Crystal & Space group & System & Method & Result & expt. \\
\hline
Hf6N5 & C2/m, no. 12 & - & r²SCAN & theoretical density 13.66 g/cm³; decomposition energy ΔEd (compound minus competing phases) 39 meV per atom; cohesion energy 7.39 eV atom⁻¹; total density of states (TDOS) at EF 0.33 per eV per atom & - \\
SrRuO3 & Pnma & - & r²SCAN & theoretical density 6.48 g/cm³; decomposition energy ΔEd (compound minus competing phases) -19 meV per atom; cohesion energy 5.37 eV atom⁻¹; total density of states (TDOS) at EF 0.24 per eV per atom & density = 6518 kg/m³ (orthorhombic perovskite) \\
Ag3BiTe3 & R-3, no. 148 & - & r²SCAN & theoretical density 7.54 g/cm³; decomposition energy ΔEd (compound minus competing phases) 30 meV per atom; cohesion energy 2.66 eV atom⁻¹ & - \\
Ti2SnN & P63/mmc, no. 194 & - & r²SCAN & theoretical density 6.54 g/cm³; decomposition energy ΔEd (compound minus competing phases) 9 meV per atom; cohesion energy 5.51 eV atom⁻¹; total density of states (TDOS) at EF 0.72 per eV per atom & - \\
orthorhombic Sr2Si & Pnma & - & r²SCAN & theoretical density 3.37 g/cm³; decomposition energy ΔEd (compound minus competing phases) -35 meV per atom; cohesion energy 3.22 eV atom⁻¹ & - \\
Pd2SnGe & Pbcm, no. 57 & - & r²SCAN & theoretical density 9.20 g/cm³; decomposition energy ΔEd (compound minus competing phases) 51 meV per atom; cohesion energy 4.24 eV atom⁻¹; total density of states (TDOS) at EF 0.41 per eV per atom & - \\
BaBe2N2 & I4/mcm, no. 140 & - & r²SCAN & theoretical density 4.53 g/cm³; decomposition energy ΔEd (compound minus competing phases) -109 meV per atom; cohesion energy 4.99 eV atom⁻¹ & - \\
Li2In(HPO4)(PO4) & P21, no. 4 & - & r²SCAN & theoretical density 3.53 g/cm³; decomposition energy ΔEd (compound minus competing phases) -8 meV per atom; cohesion energy 4.95 eV atom⁻¹ & - \\
La2Ir2Cd & C2/c, no. 15 & - & r²SCAN & theoretical density 10.85 g/cm³; decomposition energy ΔEd (compound minus competing phases) 5 meV per atom; cohesion energy 5.31 eV atom⁻¹; total density of states (TDOS) at EF 0.36 per eV per atom & - \\
Ti2PdCu2 & Immm & no spin & r²SCAN & theoretical density 7.81 g/cm³; cohesion energy 4.50 eV atom⁻¹; total density of states (TDOS) at EF 0.739 per eV per atom & - \\
bixbyite-type thallium(III) oxide & - & - & r²SCAN & theoretical density 10.18 g/cm³; cohesion energy 3.32 eV atom⁻¹; total density of states (TDOS) at EF 0.048 per eV per atom & density = 10.038 g/cm³ (Mn2O3 type (D5_3), 273 K), cohesive energy = 3.12 eV per atom (heats of formation) \\
D022 TaGa3 & - & - & r²SCAN & theoretical density 10.41 g/cm³; decomposition energy ΔEd (compound minus competing phases) 6 meV per atom; cohesion energy 4.30 eV atom⁻¹; total density of states (TDOS) at EF 0.16 per eV per atom & - \\
AgZn2GaSe4 & I-42m, no. 121 & - & r²SCAN+rVV10 & theoretical density 5.53 g/cm³; decomposition energy ΔEd (compound minus competing phases) 9 meV per atom; cohesion energy 3.21 eV atom⁻¹ & - \\
MnGaAl & Amm2, no. 38 & - & r²SCAN & theoretical density 5.16 g/cm³; decomposition energy ΔEd (compound minus competing phases) 59 meV per atom; cohesion energy 3.39 eV atom⁻¹; total density of states (TDOS) at EF 0.43 per eV per atom & - \\
tricalcium tungstate & P21/c, no. 14 & - & r²SCAN+U & theoretical density 5.17 g/cm³; decomposition energy ΔEd (compound minus competing phases) 8 meV per atom & - \\
ReFe15 & Pm-3m & - & r²SCAN & theoretical density 9.09 g/cm³; decomposition energy ΔEd (compound minus competing phases) 27 meV per atom; cohesion energy 4.82 eV atom⁻¹; total density of states (TDOS) at EF 0.69 per eV per atom & - \\